{"compound": "O-covered Ir(111) (0.25 ML, fcc sites, 2×2)", "system": "Cl atom (in Cl4Mo; bonded to Mo) of reacted MoCl5 (split into Cl4Mo (on Ir and O) and Cl (on Ir)), adsorption density 0.98 nm⁻²", "method": "r2SCAN ΔSCF on r2SCAN+rVV10 geometries", "remark": "not checked against measurements; other products may be lower", "Cl 2p3/2 BE shift (after adding the work function of the surface without adsorbates, reference: Cl attached to H in HCl vapor) [eV]": -4.36, "Cl 2p3/2 BE shift, initial-state part (adsorbate-free surface WF added, reference: Cl bonded to H in gas-phase HCl) [eV]": -0.24, "Cl 2p3/2 BE shift due to final-state effects, referenced to Cl bound to H in HCl vapor (WF of the adsorbate-free surface added to the BE) [eV]": -4.12}
{"compound": "bare C54-TiSi2(001)", "system": "Cl atom (bonded to Ti of the surface) of reacted TaCl5 (split into Cl4Ta (on Si and Ti) and Cl (on Ti)), coverage 0.64 per nm²", "method": "RPBE ΔSCF on r2SCAN+rVV10 geometries", "remark": "not checked against measurements; the thin slab distorts; the surface is metastable, as it has a lower form; other products may be lower", "ΔE_B(Cl 2p3/2) + Φ(adsorbate-free surface), relative to the average over 5 Cl bonded to Ta in gaseous TaCl5 [eV]": -4.11}
{"compound": "distorted, bare (100) slab of cubic TaN", "system": "Cl atom (bonded to Si, and to Ta of the surface; one of 3 alike) of intact adsorbed SiHCl3, adsorption density 0.65 nm⁻²", "method": "RPBE ΔSCF on r2SCAN+rVV10 geometries", "remark": "not checked against measurements; the thin slab distorts; the surface is metastable, as it has a lower form; partly dissociated, with a bond stretched by over 18%; the slab is probably too thin, so it may be 0.4 eV off; at best metastable, as a reacted form is lower", "Cl 2p3/2 BE shift (after adding the work function of the surface without adsorbates, reference: Cl attached to Si in SiHCl3 vapor) [eV]": -3.99}
{"compound": "low-cristobalite SiO2 (101) facet terminated by single silanols at 4.9/nm²", "system": "Cl atom (in C2H3Cl2HfO2; bonded to Hf; one of 2 alike) of the adsorbed product of the step O-HfCl3* + AcOH → O-HfCl2(OAc)* + HCl (earlier: HfCl4 binds at O-H and loses Cl as HCl), adsorption density 0.61 nm⁻²", "method": "PBEsol ΔSCF on r2SCAN+rVV10 geometries", "remark": "not checked against measurements; the product may have lower forms", "Cl 2p3/2 core-level shift (CLS) from the line of Cl bound to Hf in gas-phase HfCl4 [eV]": -1.37}
{"compound": "bare Rh(111) slab", "system": "Cl atom (bonded to In, and to Rh of the surface; one of 3 alike) of intact adsorbed InCl3, adsorption density 1.01 nm⁻²", "method": "PBEsol ΔSCF on r2SCAN+rVV10 geometries", "remark": "not checked against measurements; at best metastable, as a reacted form is lower", "Cl 2p3/2 BE shift (after adding the work function of the surface without adsorbates, reference: Cl attached to In in InCl3 vapor) [eV]": -2.94}
{"compound": "clean CoSi2(111) with the surface stacking sequence Si/Co/Si", "system": "Cl atom (bonded to Si and Co of the surface; one of 2 alike) of intact adsorbed SnCl4, adsorption density 0.91 nm⁻²", "method": "PBEsol ΔSCF on r2SCAN+rVV10 geometries", "remark": "not checked against measurements; partly dissociated, with a bond stretched by over 18%; at best metastable, as a reacted form is lower", "Cl 2p3/2 BE shift (after adding the work function of the surface without adsorbates, reference: Cl attached to Sn in SnCl4 vapor) [eV]": -2.16}
{"compound": "bare Co(0001) slab", "system": "Cl atom (bonded to 3 Co of the surface; one of 2 alike) of reacted AlMeCl2 (split into CH3Al (on Co) and 2 × Cl (on Co)), adsorption density 1.19 nm⁻²", "method": "RPBE ΔSCF on r2SCAN+rVV10 geometries", "remark": "not checked against measurements; other products may be lower", "core-level Cl 2p3/2 binding-energy shift (relative to Cl bonded to Al in gaseous AlMeCl2, after adding the adsorbate-free surface's work function) [eV]": -2.28}
{"compound": "Si(100)-(2×1), with one OH and one H on each dimer, and every OH on the same side of the row", "system": "Cl atom (in Cl4Si2; bonded to Si; one of 4 alike) of the adsorbed product of the step O-H* + O-Si(SiCl3)Cl2* → (O)2Si(SiCl3)Cl* + HCl (earlier: Si2Cl6 binds at O-H and loses Cl as HCl; SiCl3 = trichlorosilyl), coverage 0.85 per nm²", "method": "PBEsol ΔSCF on r2SCAN+rVV10 geometries", "remark": "not checked against measurements; the surface is metastable, as it has a lower form; the product may have lower forms", "Cl 2p3/2 core-level shift (CLS) from the line of Cl bound to Si in gas-phase Si2Cl6 [eV]": -1.66}